First-principles data

Crystal & Symmetry & Case & Theory & Remark & Result \\
\hline
W2NiPt3 & Pmmn & (110) surface & PET-MAD & - & ΔE_ads of undissociated H2O (relaxed and computed with an ML potential) -0.93 eV \\
rhombohedral Sc2Hf2B7H & R-3m & - & DFT (r2SCAN) & - & magnetic moment 0.00 μB per atom \\
Ga2TiSe4 & P3m1 & - & hybrid DFT (HSE06) & - & magnetic moment 0.00 μB per atom \\
BaNi2P4 & Fddd & (111) surface, no spin & DFT (r2SCAN) & - & surface energy 0.76 J m-2 \\
tetragonal CsTa10Nb4W12S4 & P4/mmm & - & DFT (r2SCAN) & - & crystallographic density Dx 13.54 g/cm^3; energy relative to the most stable decomposition products 38 meV/atom; cohesion energy 7.27 eV atom⁻¹; density of states at the Fermi energy 0.60 per eV per atom \\
α-cristobalite GeO2 & P41212 & (101) surface & DFT (r2SCAN) & - & ionization potential 7.92 eV \\
hexagonal InTaSe2 & P-6m2 & - & r²SCAN+rVV10 & with most of the surface rearranged & average surface energy of the equilibrium crystal shape 0.61 J m-2; flatness of the equilibrium crystal habit 1.91; elongation of the Wulff shape 1; nanoparticle formation energy (size 5 nm) -0.623 eV atom⁻¹ \\
rhombohedral Ta22TlGa5SnC16 & R3m & - & DFT (r2SCAN) & - & crystallographic density Dx 13.50 g/cm^3; energy relative to the most stable decomposition products 27 meV/atom; cohesion energy 7.64 eV atom⁻¹; density of states at the Fermi energy 0.28 per eV per atom \\
KLiBa2Th4CO3F12 & Cmmm & - & r²SCAN+rVV10 & - & mean atomic volume 14.9 Å³/atom \\
trigonal Ti24Ge5N21 & P-3m1 & - & DFT (r2SCAN) & - & average surface energy of the equilibrium crystal shape 0.95 J m-2; percentage area of the main crystallographic form in the equilibrium habit 73 %; flatness of the equilibrium crystal habit 4.91; elongation of the Wulff shape 1; sphericity of the equilibrium crystal shape 0.60; nanoparticle formation energy (size 5 nm) -1.563 eV atom⁻¹ \\
monoclinic HfZr2Ni2 & C2/m & (20-1) surface, NM calculation & DFT (r2SCAN) & - & surface energy 1.93 J m-2 \\
orthorhombic BaGeN2 & Cmce & - & DFT-PBEsol & - & crystallographic density Dx 6.08 g/cm^3; energy relative to the most stable decomposition products -65 meV/atom \\
KIr2O4 & P21/m & - & DFT (r2SCAN) & - & heat of formation -1.03 eV atom⁻¹ \\
monoclinic Ba3SrSi2 & P21/m & (101) surface & DFT-PBEsol & perhaps lowered by a distortion & surface energy 0.56 J m-2 \\
hexagonal TaRu7 & P-6m2 & - & DFT (r2SCAN) & - & crystallographic density Dx 13.16 g/cm^3; energy relative to the most stable decomposition products 39 meV/atom; cohesion energy 6.60 eV atom⁻¹; density of states at the Fermi energy 1.02 per eV per atom \\
orthorhombic AgIn3Se5 & C2221 & - & r²SCAN+rVV10 & - & incompressibility 34 GPa \\
cubic Ir4Al3Si & Im-3m & - & DFT (r2SCAN) & - & calculated E_gap 0.00 eV \\
tetragonal K3Mg2Cl7 & I4/mmm & - & hybrid DFT (HSE06) & - & calculated E_gap 6.22 eV \\
hexagonal AcP & P63/mmc & - & DFT (r2SCAN) & - & crystallographic density Dx 6.79 g/cm^3; cohesion energy 5.16 eV atom⁻¹ \\
trigonal Sr2Si2H7 & P-3 & - & a fit to the RPA's screening (on r²SCAN's bands) & - & range-separation parameter μ 1.14 Å⁻¹ \\
tetragonal Cu2ZnHfS4 & I-42m & - & hybrid DFT (HSE06) & - & magnetic moment 0.00 μB per atom \\
cubic Sc3Ni6Al2 & Im-3m & - & a learned potential, on a structure that the potential relaxed and DFT didn't & - & mean atomic volume of the structure optimised with a machine-learned potential and not with DFT 14.30 Å³/atom; formation energy from a machine-learning potential on its own relaxed structure without DFT relaxation -0.598 eV atom⁻¹; ML-potential decomposition energy (negative if stable, structure relaxed by the potential and not by DFT) 4 meV/atom \\
Zn2Ni3O8 & R-3m & - & r²SCAN+U & - & G 55 GPa; elastic modulus 147 GPa \\
hexagonal NiPt2PbSb2 & P63/mmc & - & DFT (r2SCAN) & - & G 38 GPa; elastic modulus 103 GPa \\